Compound, Case, Functional, Remark, Net Mo growth per cycle (100 °C) [atoms/nm²], Net Mo growth per cycle (200 °C) [atoms/nm²], Net Mo growth per cycle (300 °C) [atoms/nm²], Net Mo growth per cycle (400 °C) [atoms/nm²]
"thermal ALD of Mo on Mo(110) from Mo(PF3)6, then HCHO", "doses: 10 Pa for 2 s then 100 Pa for 10 s, with 5 s purges", a mean-field microkinetic model on rev-vdW-DF2 (worse than guessing on published processes), "this model missed its lab check; saturation is unsure, as dense layers rebuild the surface; no growth of Mo, with solid C favoured; that may be false, as this functional puts deposition too far uphill", 0.00, 0.00, 0.00, 0.00